{"compound": "bcc W(110) with one adsorbed W atom per cell", "system": "114 Å² surface cell", "method": "LAK + Boltzmann transport", "remark": "the same calculation in r2SCAN missed its lab check", "surface diffuseness 1 − p (0 = fully specular)": 0.368, "current-direction-averaged slope of film resistivity versus inverse thickness per surface, thick-film limit [μΩ cm nm]": 6.00, "resistivity increase due to surface scattering times film thickness, per surface, for thick films carrying current along [001] [μΩ cm nm]": 7.77, "resistivity increase due to surface scattering times film thickness, per surface, for thick films carrying current along [1-10] [μΩ cm nm]": 4.23, "σ_d (diffuse scattering, per defect) [Å²]": 38.6, "Δ(ρd) at 1 defect/nm², relative to the clean surface [μΩ cm nm]": 6.30}
{"compound": "Ni-terminated CsCl-type NiAl(100) with a flat, clean surface", "system": "primitive surface cell", "method": "PBEsol + Boltzmann transport", "remark": "the same calculation in r2SCAN missed its lab check on pure metals", "surface diffuseness 1 − p (0 = fully specular)": 0.078, "Δρ·d per surface, thick-film limit [μΩ cm nm]": 0.89, "diffuse fraction (1 − p) for the unrelaxed atomic positions, 0 for mirror-like reflection": 0.116, "slope of film resistivity versus inverse thickness per surface, thick-film limit, if surface scattering were fully diffuse [μΩ cm nm]": 11.46}
{"compound": "(100) face of face-centered cubic rhodium with 0.5 monolayer of rhodium adsorbed at random lattice positions", "system": "average of 2 samples, 116 Å² surface supercell", "method": "LAK + Boltzmann transport", "remark": "the same calculation in r2SCAN missed its lab check", "surface diffuseness 1 − p (0 = fully specular)": 0.887, "Δρ·d per surface, thick-film limit [μΩ cm nm]": 5.85}
{"compound": "Al-terminated C2/m CuAl(001) with one adsorbed O atom per cell", "system": "cut with its top layer 0.22 Å above the next (Al) layer, termination variant 1, 146 Å² surface cell, cell with β = 125°", "method": "LAK + Boltzmann transport", "remark": "the same calculation in r2SCAN missed its lab check on pure metals; the bare face reconstructs in this cell; includes a change of the whole surface's reconstruction", "surface diffuseness 1 − p (0 = fully specular)": 0.827, "current-direction-averaged slope of film resistivity versus inverse thickness per surface, thick-film limit [μΩ cm nm]": 19.43, "resistivity increase due to surface scattering times film thickness, per surface, for thick films carrying current along [010] [μΩ cm nm]": 12.79, "resistivity increase due to surface scattering times film thickness, per surface, for thick films carrying current along [100] [μΩ cm nm]": 26.04, "σ_d (diffuse scattering, per defect) [Å²]": 37.3, "Δ(ρd) at 1 defect/nm², relative to the clean surface [μΩ cm nm]": 8.75}
{"compound": "fcc Ir(110) surface with one N adatom per surface cell", "system": "surface cell area 125 Å²", "method": "r²SCAN + Boltzmann transport", "remark": "this method missed its lab check", "surface diffuseness 1 − p (0 = fully specular)": 0.573, "current-direction-averaged slope of film resistivity versus inverse thickness per surface, thick-film limit [μΩ cm nm]": 4.00, "resistivity increase due to surface scattering times film thickness, per surface, for thick films carrying current along [1-10] [μΩ cm nm]": 3.10, "resistivity increase due to surface scattering times film thickness, per surface, for thick films carrying current along [001] [μΩ cm nm]": 4.90, "σ_d (diffuse scattering, per defect) [Å²]": 12.0, "Δ(ρd) at 1 defect/nm², relative to the clean surface [μΩ cm nm]": 0.84}
{"compound": "P-3m1 Pt2Al3(01-12) with one adsorbed C atom per cell", "system": "151 Å² surface cell", "method": "LAK + Boltzmann transport", "remark": "the same calculation in r2SCAN missed its lab check on pure metals", "surface diffuseness 1 − p (0 = fully specular)": 0.847, "current-direction-averaged slope of film resistivity versus inverse thickness per surface, thick-film limit [μΩ cm nm]": 24.69, "resistivity increase due to surface scattering times film thickness, per surface, for thick films carrying current along [2-1-10] [μΩ cm nm]": 20.34, "resistivity increase due to surface scattering times film thickness, per surface, for thick films carrying current along [01-1-1] [μΩ cm nm]": 29.02, "σ_d (diffuse scattering, per defect) [Å²]": 48.6, "Δ(ρd) at 1 defect/nm², relative to the clean surface [μΩ cm nm]": 14.16}
{"compound": "annealed O adlayer on CsCl-type IrAl(110), randomly deposited, areal density 15.8 atoms/nm²", "system": "average of 2 samples, 101 Å² surface supercell", "method": "PBEsol+SOC + Boltzmann transport", "remark": "the same calculation in r2SCAN missed its lab check on pure metals; a wider cell would probably scatter more", "surface diffuseness 1 − p (0 = fully specular)": 0.460, "current-direction-averaged slope of film resistivity versus inverse thickness per surface, thick-film limit [μΩ cm nm]": 19.98, "resistivity increase due to surface scattering times film thickness, per surface, for thick films carrying current along [001] [μΩ cm nm]": 16.79, "resistivity increase due to surface scattering times film thickness, per surface, for thick films carrying current along [1-10] [μΩ cm nm]": 23.05}
{"compound": "hcp Ru(11-20) with one surface Ru vacancy per cell", "system": "80 Å² surface cell", "method": "LAK + Boltzmann transport", "remark": "the same calculation in r2SCAN missed its lab check", "surface diffuseness 1 − p (0 = fully specular)": 0.823, "current-direction-averaged slope of film resistivity versus inverse thickness per surface, thick-film limit [μΩ cm nm]": 6.32, "resistivity increase due to surface scattering times film thickness, per surface, for thick films carrying current along [0001] [μΩ cm nm]": 3.57, "resistivity increase due to surface scattering times film thickness, per surface, for thick films carrying current along [1-100] [μΩ cm nm]": 9.07, "σ_d (diffuse scattering, per defect) [Å²]": 14.2, "Δ(ρd) at 1 defect/nm², relative to the clean surface [μΩ cm nm]": 1.09}
{"compound": "bcc Mo(211) roughened by a half-monolayer strip of its own atoms between two straight steps", "system": "steps spaced roughly 13.4 Å apart, supercell area A = 73 Å²", "method": "r²SCAN + Boltzmann transport", "remark": "this method missed its lab check", "surface diffuseness 1 − p (0 = fully specular)": 0.560, "current-direction-averaged slope of film resistivity versus inverse thickness per surface, thick-film limit [μΩ cm nm]": 6.42, "thickness times the resistivity added by one surface of a thick film, for [1-1-1] current running along the steps [μΩ cm nm]": 4.41, "thick-film resistivity increase times thickness per surface for current along [01-1], perpendicular to the steps [μΩ cm nm]": 8.41}
{"compound": "D022 Al3Hf(112) roughened by 0.5 monolayer of its own atoms on random lattice sites", "system": "average of 2 samples, 116 Å² surface supercell", "method": "PBEsol+SOC + Boltzmann transport", "remark": "the same calculation in r2SCAN missed its lab check on pure metals", "surface diffuseness 1 − p (0 = fully specular)": 0.870, "current-direction-averaged slope of film resistivity versus inverse thickness per surface, thick-film limit [μΩ cm nm]": 23.25, "resistivity increase due to surface scattering times film thickness, per surface, for thick films carrying current along [11-1] [μΩ cm nm]": 26.81, "resistivity increase due to surface scattering times film thickness, per surface, for thick films carrying current along [1-10] [μΩ cm nm]": 19.71}
{"compound": "Si-terminated C54 TiSi2(010) with 16.0 O atoms per nm², deposited at random and annealed", "system": "mean of 2 samples, cut with its top layer 0.72 Å above the next (Ti) layer, 163 Å² surface cell, with a the shortest axis and c the longest", "method": "PBEsol + Boltzmann transport", "remark": "the same calculation in r2SCAN missed its lab check on pure metals; the bare face reconstructs in this cell", "surface diffuseness 1 − p (0 = fully specular)": 0.769, "current-direction-averaged slope of film resistivity versus inverse thickness per surface, thick-film limit [μΩ cm nm]": 14.91, "resistivity increase due to surface scattering times film thickness, per surface, for thick films carrying current along [100] [μΩ cm nm]": 14.47, "resistivity increase due to surface scattering times film thickness, per surface, for thick films carrying current along [001] [μΩ cm nm]": 15.36}
{"compound": "D019 Al3Y(0001) with one adsorbed F atom per cell", "system": "137 Å² surface cell", "method": "LAK + Boltzmann transport", "remark": "the same calculation in r2SCAN missed its lab check on pure metals; includes a change of the whole surface's reconstruction", "surface diffuseness 1 − p (0 = fully specular)": 0.657, "Δρ·d per surface, thick-film limit [μΩ cm nm]": 37.67, "σ_d (diffuse scattering, per defect) [Å²]": 46.8, "Δ(ρd) at 1 defect/nm², relative to the clean surface [μΩ cm nm]": 26.80}